Simulation summary

## reaction of the OH⁻ anion with In(NH2)2(NH3)–NHIn(NH2)2(NH3) (model compound for InN) that cleaves the In–N linkage in water, hydrolysis reaction, 3 additional explicit waters, etchant concentration 1 mol/L
PBE0-D3(BJ)/SMD//B3LYP-D4 results
remark: this method missed its lab check; the metal has fewer neighbors than in many solids, so may react far more easily than its film; the metal may hold too few waters; ωB97M-V's barriers on metals are below measured ones; forms with a further bridge, which can be much lower, were left out
Gibbs free energy of activation ΔG‡ at 25 °C for the greatest climb from the reactants or any previously reached minimum: 41.0 kJ/mol
log10 k (Eyring, per bond, k in s⁻¹, 25 °C, 1 M etchant): 5.6

## Ge–Si bond cleavage in Ge(SiH3)(OH)2-SiH3 (a cluster model of SiGe) by HF in aqueous solution, extra explicit H2O: 4, etchant: 1 mol/L, pathway: direct, no adduct
ωB97M-V/C-PCM//B3LYP-D4 results
remark: this method missed its lab check; ωB97M-V's barriers for Ge and SiGe are far above those from measured etch rates
Gibbs free energy of activation ΔG‡ at 25 °C for the greatest climb from the reactants or any previously reached minimum: 155.0 kJ/mol
log10 k (Eyring, per bond, k in s⁻¹, 25 °C, 1 M etchant): -14.4

## the aqueous cleavage of the Si-F bond of Si(SiH3)3-F (a cluster model of silicon after a halogen's etch) by acid hydrolysis with H3O⁺, 4 further explicit waters, etchant at 1 mol/L, an alternative to the lowest path found, direct path with no adduct
r²SCAN-D4/SMD//B3LYP-D4 results
remark: this method missed its lab check; probably too high, as the hydronium must stay beside the bond
Gibbs free energy of activation ΔG‡ at 25 °C for the greatest climb from the reactants or any previously reached minimum: 72.2 kJ/mol

## Si-Si bond scission by HF(aq) in Si(OH)3-Si(SiH3)(GeH3)2 (a molecular model of SiGe), microsolvated by 3 extra waters, 1 mol/L etchant, associative route
PBE0-D3(BJ)/SMD//B3LYP-D4 results
remark: this method missed its lab check
Gibbs free energy of activation ΔG‡ at 25 °C for the greatest climb from the reactants or any previously reached minimum: 54.9 kJ/mol
log10 k (Eyring, per bond, k in s⁻¹, 25 °C, 1 M etchant): 3.2